First-principles data

* CH2CHCCHCHCHC* → CHCHCCHCHCHC* + H* on Rh(111): RPBE//rev-vdW-DF2 activation energy (E_a) relative to the adsorbed reactant state 0.54 eV
* the reaction WCp2* → W(Cp)* + (Cp)* on W(110): rev-vdW-DF2 (remark: this method missed its lab check) activation energy (E_a) relative to the adsorbed reactant state 0.92 eV
* dissociation of adsorbed Ta(CH3)2Cl2 into Ta(CH3)2Cl* and Cl* on Al-terminated Al3Ta(110): r2SCAN+rVV10//rev-vdW-DF2 (remark: the same calculation in rev-vdW-DF2 missed its lab check) activation energy (E_a) relative to the adsorbed reactant state 0.58 eV
* SiHCl3* → SiCl3* + H* on Mo(321): r2SCAN+rVV10//rev-vdW-DF2 (remark: the same calculation in rev-vdW-DF2 missed its lab check; the path may rise further; it probably has a faster way to split; only an estimate, as no saddle converged; further bonds break past the saddle) activation energy (E_a) relative to the adsorbed reactant state 0.11 eV, transition-state energy referenced to the vapour-phase reactant -0.88 eV
* the reaction N2* → 2 N* on Al-terminated θ-CuAl2(001): RPBE//rev-vdW-DF2 (remark: the surface itself rearranges; the reactant is unbound in this method, so this means little) activation energy (E_a) relative to the adsorbed reactant state 0.78 eV
* the reaction CH2CCC* → CHCCC* + H* on Ru(0001): RPBE//rev-vdW-DF2 activation energy (E_a) relative to the adsorbed reactant state 0.72 eV
* H2* → 2 H* on Co/Si-terminated CoSi(100): r2SCAN+rVV10//rev-vdW-DF2 (remark: the same calculation in rev-vdW-DF2 missed its lab check; the slab's lower magnetic state isn't used) activation energy (E_a) relative to the adsorbed reactant state 0.42 eV, transition-state energy referenced to the vapour-phase reactant -0.41 eV
* Ta(HBr)NBr(ads) → TaNBr(ads) + HBr(ads) on ε-TaN(10-11) (N termination): r2SCAN+rVV10//rev-vdW-DF2 (remark: the same calculation in rev-vdW-DF2 missed its lab check) activation energy (E_a) relative to the adsorbed reactant state 0.27 eV
* NH2NH* → NHNH* + H* on Cu(111): rev-vdW-DF2 (remark: this method missed its lab check) activation energy (E_a) relative to the adsorbed reactant state 1.51 eV
* elementary step CH2CHCHCH2* → CH2CHCHCH* + H* at the N/Ti-terminated (100) surface of TiN: optB88-vdW//rev-vdW-DF2 (remark: the same calculation in rev-vdW-DF2 missed its lab check) activation energy (E_a) relative to the adsorbed reactant state 2.03 eV, transition-state energy referenced to the vapour-phase reactant 0.79 eV
* reaction Co(Cp)* → Co* + (Cp)* on Si-terminated CoSi2(111) precovered with 16.1 Si per nm², surface cell area 1.12 nm²: optB88-vdW//rev-vdW-DF2 (remark: the same calculation in rev-vdW-DF2 missed its lab check on clean surfaces' barriers) activation energy (E_a) relative to the adsorbed reactant state 1.66 eV, reverse barrier referenced to the products adsorbed separately 0.54 eV, TS energy shift, covered minus clean surface, gas-referenced 0.69 eV
* reaction Al(CH3)* → Al* + CH3* on Al-terminated γ-TiAl(110): rev-vdW-DF2 (remark: this method missed its lab check) activation energy (E_a) relative to the adsorbed reactant state 1.23 eV
* N loss from adsorbed MoON to give MoO* and N* on β-Mo2N(001) with Mo/N termination: RPBE//rev-vdW-DF2 activation energy (E_a) relative to the adsorbed reactant state 1.14 eV
* dissociation of adsorbed N2 into 2 adsorbed N atoms on Co(0001): rev-vdW-DF2 (remark: this method missed its lab check) activation energy (E_a) relative to the adsorbed reactant state 1.62 eV, transition-state energy referenced to the vapour-phase reactant 1.05 eV
* elementary step CH3CCHCCH2* → CH3CCHCCH* + H* at the Ni/Si-terminated (111) surface of NiSi: RPBE//rev-vdW-DF2 activation energy (E_a) relative to the adsorbed reactant state 0.97 eV
* the reaction CH3CCHCCH2* → CH3CCHCCH* + H* on Si-terminated NiSi2(111): rev-vdW-DF2 (remark: this method missed its lab check) activation energy (E_a) relative to the adsorbed reactant state 1.36 eV